Compound & Symmetry & Case & Functional & Surface energy γ [J/m²] \\
\hline
(001)-oriented monoclinic BeTlBr$_3$ surface & C2/m & 5.4 Å slab & DFT (PBEsol) & 0.03 \\
KNa2VO4 & I-42m & (100) surface, 11.5 Å film & DFT (r2SCAN) & 0.54 \\